Y3ScSi2 (Immm) / r²SCAN (remark: metallic, and in good metals electrons carry most of the heat) / bulk over shear modulus: 1.43 / longitudinal sound speed: 5.75 km/s / transverse sound speed: 3.46 km/s / mean sound speed: 3.83 km/s / Debye temperature: 394 K / minimum lattice thermal conductivity: 0.84 W/(m K)
cubic BiK3 / r2SCAN+rVV10 / bulk over shear modulus: 1.77 / longitudinal sound speed: 2.68 km/s / transverse sound speed: 1.52 km/s / mean sound speed: 1.69 km/s / Debye temperature: 149 K / minimum lattice thermal conductivity: 0.28 W/(m K)
BaAgAu2Sn (I-4m2) / r²SCAN (remark: metallic, and in good metals electrons carry most of the heat) / bulk over shear modulus: 4.77 / longitudinal sound speed: 2.95 km/s / transverse sound speed: 1.19 km/s / mean sound speed: 1.35 km/s / Debye temperature: 137 K / minimum lattice thermal conductivity: 0.34 W/(m K)
Y2VMoSi2C (Cm) / r²SCAN (remark: metallic, and in good metals electrons carry most of the heat) / bulk over shear modulus: 1.70 / longitudinal sound speed: 6.75 km/s / transverse sound speed: 3.87 km/s / mean sound speed: 4.30 km/s / Debye temperature: 496 K / minimum lattice thermal conductivity: 1.2 W/(m K)
ScMgPtAg (F-43m) / r²SCAN (remark: metallic, and in good metals electrons carry most of the heat) / bulk over shear modulus: 2.89 / longitudinal sound speed: 4.28 km/s / transverse sound speed: 2.08 km/s / mean sound speed: 2.34 km/s / Debye temperature: 268 K / minimum lattice thermal conductivity: 0.69 W/(m K)
C11H18EuI2N4O3 (P-1, #2) / r2SCAN+rVV10 / bulk over shear modulus: 2.54 / longitudinal sound speed: 3.00 km/s / transverse sound speed: 1.52 km/s / mean sound speed: 1.71 km/s / Debye temperature: 226 K / minimum lattice thermal conductivity: 0.67 W/(m K)
LiMnO(PO4) (P-1) / r2SCAN+U / bulk over shear modulus: 1.92 / longitudinal sound speed: 7.48 km/s / transverse sound speed: 4.15 km/s / mean sound speed: 4.62 km/s / Debye temperature: 640 K / minimum lattice thermal conductivity: 1.9 W/(m K)
Te4O9 (R-3, #148) / r2SCAN+rVV10 / bulk over shear modulus: 1.77 / longitudinal sound speed: 3.94 km/s / transverse sound speed: 2.23 km/s / mean sound speed: 2.48 km/s / Debye temperature: 307 K / minimum lattice thermal conductivity: 0.81 W/(m K)
La2Sn5Ge (I4mm) / r²SCAN (remark: metallic, and in good metals electrons carry most of the heat) / bulk over shear modulus: 1.97 / longitudinal sound speed: 3.46 km/s / transverse sound speed: 1.90 km/s / mean sound speed: 2.12 km/s / Debye temperature: 210 K / minimum lattice thermal conductivity: 0.45 W/(m K)
PtRhNbTa (Pmmm, #47) / r²SCAN (remark: metallic, and in good metals electrons carry most of the heat) / bulk over shear modulus: 2.38 / longitudinal sound speed: 5.14 km/s / transverse sound speed: 2.67 km/s / mean sound speed: 2.99 km/s / Debye temperature: 354 K / minimum lattice thermal conductivity: 0.92 W/(m K)
MgLa3 (P4/mmm, #123) / r²SCAN (remark: metallic, and in good metals electrons carry most of the heat) / bulk over shear modulus: 1.67 / longitudinal sound speed: 3.00 km/s / transverse sound speed: 1.73 km/s / mean sound speed: 1.92 km/s / Debye temperature: 176 K / minimum lattice thermal conductivity: 0.34 W/(m K)
Pt2ZrSi2 (P4/nmm, #129) / r²SCAN (remark: metallic, and in good metals electrons carry most of the heat) / bulk over shear modulus: 2.83 / longitudinal sound speed: 5.03 km/s / transverse sound speed: 2.47 km/s / mean sound speed: 2.77 km/s / Debye temperature: 326 K / minimum lattice thermal conductivity: 0.87 W/(m K)
Sc4Cu3Ag (P4/mmm) / r²SCAN (remark: metallic, and in good metals electrons carry most of the heat) / bulk over shear modulus: 2.25 / longitudinal sound speed: 5.16 km/s / transverse sound speed: 2.72 km/s / mean sound speed: 3.05 km/s / Debye temperature: 348 K / minimum lattice thermal conductivity: 0.87 W/(m K)
CsH2Br3 (C2/c, #15) / r2SCAN+rVV10 / bulk over shear modulus: 2.36 / longitudinal sound speed: 2.15 km/s / transverse sound speed: 1.12 km/s / mean sound speed: 1.25 km/s / Debye temperature: 124 K / minimum lattice thermal conductivity: 0.27 W/(m K)
Al9Cu2Ba (I4_1/amd, #141) / r²SCAN (remark: metallic, and in good metals electrons carry most of the heat) / bulk over shear modulus: 2.11 / longitudinal sound speed: 5.61 km/s / transverse sound speed: 3.02 km/s / mean sound speed: 3.38 km/s / Debye temperature: 387 K / minimum lattice thermal conductivity: 0.96 W/(m K)
RhTi6P2 (P-62m, #189) / r²SCAN (remark: metallic, and in good metals electrons carry most of the heat) / bulk over shear modulus: 1.99 / longitudinal sound speed: 6.97 km/s / transverse sound speed: 3.82 km/s / mean sound speed: 4.26 km/s / Debye temperature: 512 K / minimum lattice thermal conductivity: 1.3 W/(m K)
ZnAgSr2 (P2_1/m, #11) / r²SCAN (remark: metallic, and in good metals electrons carry most of the heat) / bulk over shear modulus: 2.43 / longitudinal sound speed: 3.06 km/s / transverse sound speed: 1.58 km/s / mean sound speed: 1.77 km/s / Debye temperature: 166 K / minimum lattice thermal conductivity: 0.35 W/(m K)
CuSb2F12 (P-1, #2) / r2SCAN+rVV10 / bulk over shear modulus: 1.77 / longitudinal sound speed: 3.31 km/s / transverse sound speed: 1.88 km/s / mean sound speed: 2.09 km/s / Debye temperature: 266 K / minimum lattice thermal conductivity: 0.72 W/(m K)
Sc6P5Se (C2/m, #12) / r²SCAN (remark: metallic, and in good metals electrons carry most of the heat) / bulk over shear modulus: 1.41 / longitudinal sound speed: 7.33 km/s / transverse sound speed: 4.43 km/s / mean sound speed: 4.89 km/s / Debye temperature: 546 K / minimum lattice thermal conductivity: 1.3 W/(m K)
MgAuAl4Ge2 (R-3m) / r²SCAN (remark: metallic, and in good metals electrons carry most of the heat) / bulk over shear modulus: 1.95 / longitudinal sound speed: 5.06 km/s / transverse sound speed: 2.79 km/s / mean sound speed: 3.11 km/s / Debye temperature: 346 K / minimum lattice thermal conductivity: 0.83 W/(m K)
ZnSnO2 (C2/m) / r²SCAN / bulk over shear modulus: 3.00 / longitudinal sound speed: 3.43 km/s / transverse sound speed: 1.65 km/s / mean sound speed: 1.85 km/s / Debye temperature: 222 K / minimum lattice thermal conductivity: 0.61 W/(m K)
FeLiSiO4 (Pc, #7) / r2SCAN+U / bulk over shear modulus: 2.13 / longitudinal sound speed: 5.80 km/s / transverse sound speed: 3.11 km/s / mean sound speed: 3.48 km/s / Debye temperature: 454 K / minimum lattice thermal conductivity: 1.3 W/(m K)
V2TiSr3O9 (C2, #5) / r2SCAN+U / bulk over shear modulus: 1.55 / longitudinal sound speed: 7.85 km/s / transverse sound speed: 4.62 km/s / mean sound speed: 5.12 km/s / Debye temperature: 673 K / minimum lattice thermal conductivity: 1.8 W/(m K)
Sn6RhSc2 (Cmmm, #65) / r²SCAN (remark: metallic, and in good metals electrons carry most of the heat) / bulk over shear modulus: 2.01 / longitudinal sound speed: 4.12 km/s / transverse sound speed: 2.26 km/s / mean sound speed: 2.51 km/s / Debye temperature: 264 K / minimum lattice thermal conductivity: 0.60 W/(m K)
IrSi (P2_1/c, #14) / r²SCAN (remark: metallic, and in good metals electrons carry most of the heat) / bulk over shear modulus: 2.13 / longitudinal sound speed: 5.24 km/s / transverse sound speed: 2.82 km/s / mean sound speed: 3.15 km/s / Debye temperature: 390 K / minimum lattice thermal conductivity: 1.1 W/(m K)
Sn2Au2Mg2Ba (R-3m, #166) / r²SCAN (remark: metallic, and in good metals electrons carry most of the heat) / bulk over shear modulus: 2.12 / longitudinal sound speed: 3.38 km/s / transverse sound speed: 1.82 km/s / mean sound speed: 2.03 km/s / Debye temperature: 206 K / minimum lattice thermal conductivity: 0.46 W/(m K)
RuSc3Si3 (Pnma, #62) / r²SCAN (remark: metallic, and in good metals electrons carry most of the heat) / bulk over shear modulus: 1.65 / longitudinal sound speed: 7.21 km/s / transverse sound speed: 4.18 km/s / mean sound speed: 4.63 km/s / Debye temperature: 535 K / minimum lattice thermal conductivity: 1.3 W/(m K)
Bi4Ba8O3 (I4/mmm, #139) / r2SCAN+rVV10 (remark: metallic, and in good metals electrons carry most of the heat) / bulk over shear modulus: 2.23 / longitudinal sound speed: 2.96 km/s / transverse sound speed: 1.57 km/s / mean sound speed: 1.75 km/s / Debye temperature: 160 K / minimum lattice thermal conductivity: 0.32 W/(m K)
ZnZr7 (P4/mmm, #123) / r²SCAN (remark: metallic, and in good metals electrons carry most of the heat) / bulk over shear modulus: 2.50 / longitudinal sound speed: 4.59 km/s / transverse sound speed: 2.35 km/s / mean sound speed: 2.63 km/s / Debye temperature: 279 K / minimum lattice thermal conductivity: 0.66 W/(m K)
Ga3PdCa3Si2 (P-62m, #189) / r²SCAN (remark: metallic, and in good metals electrons carry most of the heat) / bulk over shear modulus: 1.44 / longitudinal sound speed: 5.44 km/s / transverse sound speed: 3.27 km/s / mean sound speed: 3.61 km/s / Debye temperature: 398 K / minimum lattice thermal conductivity: 0.91 W/(m K)
FeMnTa2 (P4/mmm, #123) / r²SCAN (remark: metallic, and in good metals electrons carry most of the heat) / bulk over shear modulus: 2.32 / longitudinal sound speed: 5.17 km/s / transverse sound speed: 2.71 km/s / mean sound speed: 3.03 km/s / Debye temperature: 372 K / minimum lattice thermal conductivity: 1.0 W/(m K)
FeMnNb6 (I4/mmm, #139) / r²SCAN (remark: metallic, and in good metals electrons carry most of the heat) / bulk over shear modulus: 4.02 / longitudinal sound speed: 4.77 km/s / transverse sound speed: 2.06 km/s / mean sound speed: 2.33 km/s / Debye temperature: 271 K / minimum lattice thermal conductivity: 0.76 W/(m K)